SCAN predicts that C₃O₈Sn in C2 has a theoretical energy band gap of 3.55 eV. PET-MAD-S 1.6 (machine-learned potential) predicts that ordered Ta₁.₅Nb₀.₅O₅ in Pm (under biaxial strain of +3.6% in the (001) plane, other dimensions fixed) has a strain energy per atom of 5.101 meV/atom and a half-trace of the in-plane stress tensor (compression negative) of 1.156 GPa.